First-principles data

Ta substituting for Si at the coincidence interface of Si-terminated CoSi2(111) with N-terminated WC-type TaN(0001), one solute atom per 0.86 nm², matched at 7:12 surface cells, rotated by 10.9°, TaN strained by -2.2% and -2.2%
functional: PBEsol
remark: not checked against measurements; an idealized interface, with no sites tried inside the TaN; a lower structure may exist; the clean interface may be only metastable
energy change on moving the solute from a substitutional site in bulk CoSi2 to the most stable segregation site: -1.63 eV

Cl substituting for Si at the coincidence CoSi2–Ta interface (Si-terminated CoSi2(111), bcc Ta(110)), in place of silicon at 1.0 Å from the interface, solute coverage of one atom per 1.22 nm², 5 surface cells matched to 8, twisted by 24.7°, tantalum under 0.5% and -1.5% strain
functional: r²SCAN
remark: not checked against measurements; an idealized interface, with no sites tried inside the Ta
segregation energy relative to a substitutional site in bulk CoSi2 (negative = favorable segregation): -0.55 eV

substitution of Si by Ag at the coincidence interface formed by the Si-terminated (111) surface of CoSi2 and the (0001) surface of β-Si3N4, area per solute 0.49 nm², supercell with 4:1 surface cells, rotation angle 0°, in-plane strains in Si3N4 of -1.2% and -1.2%
functional: RPBE
remark: not checked against measurements; an idealized interface, with no sites tried inside the Si3N4; depends on the coverage, as the cell is narrow
energy change on moving the solute from a substitutional site in bulk CoSi2 to the most stable segregation site: -0.49 eV

substitutional Mn (on Co sites) at the Σ9 (221)[1-10] symmetric tilt grain boundary of cubic fluorite CoSi2, area per solute atom of 1.27 nm²
functional: PBEsol
remark: not checked against measurements; a lower, rearranged form isn't counted
energy change on moving the solute from a substitutional site in bulk CoSi2 to the most stable segregation site: -0.72 eV

substitution of Si by Sn at the coincidence interface formed by the Si-terminated (111) surface of CoSi2 and the (0001) surface of Ru, in place of silicon at 2.5 Å from the interface, solute coverage of one atom per 0.86 nm², 7 surface cells matched to 13, twisted by 5.2°, ruthenium under 2% and 2% strain
functional: r²SCAN
remark: not checked against measurements; an idealized interface, with no sites tried inside the Ru
segregation energy relative to a substitutional site in bulk CoSi2 (negative = favorable segregation): 0.28 eV